{"formula": "m-HfO2", "case": "Si-for-Hf substitution, charge -1, spin 1/2, about C1 symmetry, nucleus: Si with 3 O at 1.67 to 1.70 Å, part of the defect and with the most spin", "xc": "DD-PBE0 on HSE06 geometries", "Voronoi atomic spin population ρ [electrons]": 0.608}
{"formula": "AlN(0001) with three NH2 and one NH3 per four surface Al atoms", "case": "butanal adsorbed, surface cell area 1.00 nm²", "xc": "transition-state theory on optB88-vdW//r2SCAN+rVV10", "remark": "not checked against measurements; a lower, reacted state exists; the polar slab has an unscreened field", "activation energy for molecular desorption from the Arrhenius equation at 250 °C [eV]": 0.47, "log10 of the rate constant for non-dissociative desorption in s⁻¹ at 150 °C": 10.8, "log10 of the rate constant for non-dissociative desorption in s⁻¹ at 250 °C": 11.9, "log10 of the rate constant for non-dissociative desorption in s⁻¹ at 350 °C": 12.6, "log10 of the rate constant for non-dissociative desorption in s⁻¹ at 450 °C": 13.1}
{"formula": "VO(OiPr)3 adsorbed on hydroxylated α-Al2O3(0001), with 15.3 bridging OH per nm²", "case": "0.73 intact molecules per nm²", "xc": "r2SCAN+rVV10", "remark": "not checked against measurements", "Ead (negative values indicate attraction to the surface) [eV]": -1.56}
{"formula": "an O vacancy with added 2 H near the interface of amorphous HfO2 on amorphous InGaZnO4", "case": "5.7 Å into the amorphous HfO2 from interface 1", "xc": "HSE06 hybrid DFT", "remark": "one site in one model; a lower structure may be missing; the passivant doesn't stay bonded at the defect; includes a wider rearrangement of the stack; not checked against measurements", "ΔE of the passivation reaction with H2 molecules as reference, EF = midgap of a-InGaZnO4 (ΔE < 0 exothermic) [eV]": -4.18}
{"formula": "gaseous SnMe2(OMe)2", "xc": "PBE0-D3(BJ)", "dipole moment μ [D]": 1.72, "highest occupied molecular orbital (HOMO) energy [eV]": -7.34, "theoretical HOMO-LUMO separation [eV]": 6.80, "E_ZPVE [kJ/mol]": 406.3, "standard entropy S° at 298 K [J/(mol K)]": 476, "wavenumber of the strongest IR-active mode in the harmonic approximation [1/cm]": 1120}
{"formula": "otherwise H-terminated Si(001)-(2×1)", "case": "reaction PH2* + H* → PH* + H2(g) (elimination from an adsorbed fragment; the group's H leaves with the other site's H, and its P atom bonds to that site) at neighbouring atoms of two dimers in one row (Si-PH2 and Si-H), 2.36 nm² supercell", "xc": "rev-vdW-DF2//r2SCAN+rVV10", "remark": "not checked against measurements", "Ea [eV]": 2.30, "ΔE‡_rev (adsorbed products) [eV]": 0.94}
{"formula": "gaseous IrO2Cl⁺", "case": "doublet, cation of: chlorodioxoiridium", "xc": "ωB97X-D3(BJ)", "q_Hirshfeld(Ir) [e]": 0.84, "Hirshfeld charge q(O) per atom [e]": -0.04, "q_Hirshfeld(Cl) [e]": 0.23, "Hirshfeld spin population on the Ir atom": 0.41, "unpaired spin population on each oxygen from Hirshfeld analysis": 0.14, "Hirshfeld spin population on the Cl atom": 0.32}
{"formula": "isolated neutral Ga–Se atom pair", "case": "lowest electronic state found, classical scattering, repulsive part of the potential, vs. center-of-mass energy", "xc": "scalar-relativistic Hartree-Fock", "remark": "not checked against measurements", "elastic momentum-transfer cross section Qm at 100 eV [Å²]": 3.83, "elastic momentum-transfer cross section Qm at 300 eV [Å²]": 2.39, "elastic momentum-transfer cross section Qm at 1000 eV [Å²]": 1.35, "elastic momentum-transfer cross section Qm at 3000 eV [Å²]": 0.695}
{"formula": "α-cristobalite SiO2(101) with 4.9 single silanols per nm²", "case": "Cl atom (bonded to Hf; accepting an H bond from O; Cl-Hf 2.37 Å; one of 2 alike) of intact adsorbed HfCl4, coverage 0.61 per nm²", "xc": "HSE06 ΔSCF on r2SCAN+rVV10 geometries", "remark": "not checked against measurements", "Cl 2p3/2 binding energy shift relative to Cl bonded to Hf in gas-phase HfCl4 [eV]": -1.31}
{"formula": "amorphous InGaZnO4 quenched at 270 K/ps", "case": "In atom (bonded to 5 O; to 4 O without the defect; 3.96 Å from the defect) at an O vacancy (charge +2; the missing O was bonded to 1 In and 3 Zn; nearest metals Zn at 1.9 Å, Zn at 2.1 Å, In at 2.6 Å, Zn at 2.9 Å and Ga at 3.3 Å)", "xc": "LAK on r2SCAN geometries", "remark": "such values missed their lab check, which had only other elements; a learned potential made the glass; includes a lasting rearrangement of the glass", "C_Q(¹¹⁵In) [MHz]": -317}
{"formula": "gas-phase dissociation Ta(NtBu)Br⁻ → TaBr + NtBu⁻", "xc": "ωB97M-V//ωB97X-D3(BJ)", "remark": "not checked against measurements; includes a large, rough spin-orbit shift; a ground state's spin is unsure", "dissociation energy (T = 0 K) [eV]": 7.37}
{"formula": "Pca2_1 HfO2:Zr (50% of cation sites) with the dopants placed in successive adjacent cation planes perpendicular to the polar phase's c axis", "case": "uniform P → −P switching, polar ↔ spacer layer conversion, unstressed Hf16Zr16O64 cell", "xc": "DFT (PBEsol)", "remark": "not checked against measurements; another path to the same state is lower", "transition-state energy for polarization switching, relative to the initial polar state [meV per formula unit]": 95.2}
{"formula": "gas-phase dissociative electron attachment e⁻ + Si(NH2)(NMe2)2 → Si(NH2)(NMe2) + NMe2⁻", "xc": "PBE0-D3(BJ)//ωB97X-D3(BJ)", "remark": "not checked against measurements", "minimum energy thermochemically required for the reaction at 0 K [eV]": 1.49}
{"formula": "a-In–Ga–Zn–O with cation ratio In:Ga:Zn = 1:2:1", "case": "Zn atom (neighbours O at 1.92, 1.97 and 1.98 Å; H at 1.68 Å; nearest metal Ga at 3.04 Å; 1.68 Å from the defect) at interstitial H (charge -1; as H on metal; nearest metals Zn at 1.7 Å, In at 2.0 Å, In at 2.6 Å, Zn at 3.0 Å and Ga at 3.1 Å)", "xc": "HSE06 on r2SCAN geometries", "remark": "such values missed their lab check; a learned potential made the glass; usually not the lowest form at this charge", "C_Q(⁶⁷Zn) [MHz]": 17.0, "asymmetry parameter η of the electric field gradient tensor": 0.63}
{"formula": "aqueous [ScF(OH)(H2O)4]⁺", "case": "octahedral, singlet", "xc": "B3LYP-D4/C-PCM with no outer waters", "length of the O–H bond to the most positive H atom [Å]": 0.971, "ZPE correction [kJ/mol]": 287.1, "coordination number of Sc": 6}
{"formula": "single Si vacancy in the near-interface region of Si4O5N2 on (001)-oriented Si", "case": "3.3 Å into Si from interface 2, 4-fold Si-coordinated site", "xc": "HSE06 hybrid DFT", "remark": "one site in one model; this method missed its lab check", "isotropic Si-29 hyperfine coupling constant of the atom with the largest spin density, charge state -1 [MHz]": -232.7}